Calculated properties

When Pd7Zn [Fm-3m] is calculated with GFN1-xTB (tight binding), the bulk modulus B_0 is 124 GPa.
We ran r2SCAN on Eu₂PdCuP₂ [P6̄m2, No. 187] and found that its bulk modulus B_0 is 84 GPa.
When beta-ZrSi [Cmcm, No. 63] is calculated with PBEsol, the bulk modulus B_0 is 152 GPa.
When Ga₂TeSH₂ [P1, No. 1] is calculated with HSE06+D3(BJ) (remark: doubtful: the cell is unstable against strain in DFT), the bulk modulus B_0 is 19 GPa.
We ran PBEsol on SrCaAu₂Zn [Imm2, No. 44] and found that its bulk modulus B_0 is 58 GPa.
When P₂Se [P2₁/m, No. 11] is calculated with LDA, the bulk modulus B_0 is 38 GPa.
We ran EAM (force field) on MoNiCu [P6̄m2, No. 187] and found that its bulk modulus B_0 is 126 GPa.
We ran MACE-MPA-0 (machine-learned potential) on MoFe₄ [I4/m, No. 87] and found that its bulk modulus B_0 is 196 GPa.
When Mo2RhPt [Pmmm] is calculated with PBEsol, the bulk modulus B_0 is 300 GPa.
We ran HSE06 on MoRu₂Ni [P6̄m2, No. 187] and found that its bulk modulus B_0 is 280 GPa.
When LaRu₂As₂ [I4/mmm, No. 139] is calculated with PET-OMAD-S (machine-learned potential), the bulk modulus B_0 is 117 GPa.
When YAgSe₂ [C2/m, No. 12] is calculated with MACE-MPA-0 (machine-learned potential), the bulk modulus B_0 is 37 GPa.
We ran HSE06 on Cd₂CuZnO₄ [P4̄2m, No. 111] and found that its bulk modulus B_0 is 95 GPa.
We ran vdW-DF3-opt1 on SrAg₂Se₂ [P3̄m1, No. 164] and found that its bulk modulus B_0 is 58 GPa.
We ran PBEsol on TiW [Cmmm] and found that its bulk modulus B_0 is 210 GPa.
We ran PBEsol on Y4TiAl5 [P4/mmm] and found that its bulk modulus B_0 is 73 GPa.